Calculated properties

DFT (PBEsol) gives scheelite-type CaWO4 (-3% uniaxial strain along [001]) a lowest optical phonon at the zone centre (negative if imaginary) of 83.08 cm⁻¹.
r2SCAN meta-GGA predicts that tetragonal Ba2GaTaO6 (space group No. 123) has a volume of 13.3 Å³ per atom.
ωB97X predicts that hexagonal RbAgTe (space group No. 187) has a calculated smallest direct gap of 5.368 eV.
r2SCAN meta-GGA gives rhombohedral Ti3Si4C7 (space group No. 160) (+2% biaxial strain in the (10-10) plane) (remark: without LO-TO splitting) a highest zone-center phonon frequency of 832 cm⁻¹.
As measured, unstrained ZnO (wurtzite, P63mc) has a band gap of 3.2 eV. HSE06 hybrid DFT predicts that ZnO (space group P42/mnm) (+0.8% uniaxial strain along [001]) has a calculated smallest direct gap of 2.363 eV.
AM05 gives tetragonal Zn2SnSiAs4 (space group No. 121) a calculated band gap of 0.00 eV.
DFT (PBEsol) gives tetragonal TiMoIr3Co3 (space group No. 115) a density of states within about 0.2 eV of the Fermi level of 0.676 states/eV per atom, a shear modulus (Hill average) of 170.9 GPa, a Young's modulus (Hill average) of 430.6 GPa, an elastic constant C11 of 473.1 GPa, an elastic constant C12 of 218.2 GPa and an elastic constant C13 of 210.1 GPa.
r2SCAN meta-GGA predicts that LaNiBi (space group F-43m) has a volume of 25.1 Å³ per atom.
HSE06 hybrid DFT predicts that monoclinic K2HfF4BrCl (space group No. 8) (at 3 GPa) has a calculated band gap of 6.62 eV.
HISS predicts that trigonal Cd5HgS4Te2 (space group No. 156) has a volume of 28.1 Å³ per atom.
v2-sregTM gives tetragonal Fe3GaAl2 (space group No. 123) a net magnetic moment of 0.35 μB per atom.
PET-OMat-S+D3(BJ) (machine-learned potential) gives geikielite (MgTiO3) (space group R-3) (+3% biaxial strain in the (11-20) plane, other dimensions held) an energy relative to the unstrained cell of 20.25 meV/atom and a mean in-plane stress, positive in tension of 9.796 GPa.
DFT (PBEsol) gives V6CuAg3 (space group Amm2) a density of states within about 0.4 eV of the Fermi level of 0.824 states/eV per atom, a shear modulus (Hill average) of 52.21 GPa, a Young's modulus (Hill average) of 141.6 GPa, a highest zone-centre vibration of the computed cell of 309.2 cm⁻¹, an energy of mixing from V3Ag2 and V3Cu2 in the I4/mmm structure of 29.99 meV/atom and a Poisson's ratio (Hill average) of 0.356.
r2SCAN meta-GGA gives Ga2B4As3Sb3 (space group P3m1) (remark: without LO-TO splitting) a highest zone-center phonon frequency of 657 cm⁻¹.
B1WC gives monoclinic Ag2HgSiS3Se (space group No. 8) a calculated band gap of 1.32 eV.
r2SCAN meta-GGA predicts that rhombohedral Rh4Bi4Se3S (space group No. 146) (+0.8% uniaxial strain along [11-20]) (remark: without LO-TO splitting) has a highest zone-center phonon frequency of 290 cm⁻¹.
r2SCANh gives monoclinic B4N3P (space group No. 6) a calculated smallest direct gap of 2.561 eV.
DFT (PBEsol) gives monoclinic InGaAlSbP4 (space group No. 6) a density of states within about 0.4 eV of the Fermi level of 0.150 states/eV per atom and a highest zone-centre vibration of the computed cell of 399.9 cm⁻¹.
HSE06 hybrid DFT predicts that CaSn2Bi (space group P4/mmm) has a bulk modulus of 46 GPa.
r2SCAN meta-GGA gives Ca4SeTe3 (space group Cmmm) a lowest optical phonon at the zone centre (negative if imaginary) of 63.29 cm⁻¹.
DFT (PBEsol) predicts that tetragonal BaPdAlSi2 (space group No. 119) has a bulk modulus of 88 GPa.
PET-MAD-S 1.6 (machine-learned potential) gives cubic Ir7Cd (space group No. 225) a volume of 14.7 Å³ per atom.
HISS gives orthorhombic CaLaIrNi (space group No. 38) a calculated band gap of 0.00 eV.
SCAN gives tetragonal La5AuS8 (space group No. 82) (remark: doubtful: it includes the strain energy of another functional's geometry) a formation energy of -2.18 eV per atom.
r2SCANh gives rhombohedral Li2TeBr6 (space group No. 148) a calculated band gap of 3.35 eV.
rev-vdW-DF2 gives cubic Lu3GaN (space group No. 221) a calculated band gap of 0.00 eV.
PBEsol+DMFT gives trigonal Mo2STe3 (space group No. 164) a calculated band gap of 0.00 eV.
DFT (PBEsol) predicts that hexagonal VZn3 (space group No. 194) has a net magnetic moment of 0.18 μB per atom.
DFT (PBEsol) gives triclinic Sn3Pb5O12 (space group No. 1) (+1% biaxial strain in the (001) plane) (remark: without LO-TO splitting) a highest zone-center phonon frequency of 597 cm⁻¹.
r2SCAN meta-GGA gives V3Mo2 (space group R-3m) (remark: doubtful) a Drude plasma energy (in the basal plane) of 5.435 eV.
HSE06 hybrid DFT gives Sc3In2Al2N7 (space group R-3m) a volume of 10.8 Å³ per atom.
MS1 gives HfMoNi6 (space group P-6m2) a formation energy of -0.25 eV per atom.